tetragonal SrIn4 [I4/mmm, no. 139] by r²SCAN => DOS within ~0.2 eV of E_F 0.220 states/eV per atom
Ba2AuO4 [I4/mmm] by PBEsol => DOS within ~0.2 eV of E_F 0.095 states/eV per atom
trigonal In4NAs2Bi [P3m1, no. 156] by r2SCAN+SOC => DOS within ~0.2 eV of E_F 0.111 states/eV per atom
Hf2CrIn [P4/mmm], +2.4% uniaxial strain along [100] by OFR2 => DOS within ~0.2 eV of E_F 0.646 states/eV per atom, mean carrier speed at the Fermi energy 3.243 10⁵ m/s, energy relative to the unstrained structure 4.038 meV per atom, tension-positive uniaxial stress 3.047 GPa
gray antimony (Sb) by TASK => DOS within ~0.2 eV of E_F 0.033 states/eV per atom
orthorhombic GaAlNP [P2221, no. 17] by WC => DOS within ~0.2 eV of E_F 0.079 states/eV per atom
orthorhombic Ta5Pt [Cmmm, no. 65] by PBEsol => DOS within ~0.2 eV of E_F 0.761 states/eV per atom, shear modulus (VRH average) 79.12 GPa, Hill-averaged Young's modulus 212.8 GPa, ν_VRH 0.344, v_L (polycrystal) 4.324 km s⁻¹, polycrystalline transverse sound velocity 2.106 km s⁻¹
hexagonal Zr2CAs [P63/mmc, no. 194] by HSE06 => DOS within ~0.2 eV of E_F 0.411 states/eV per atom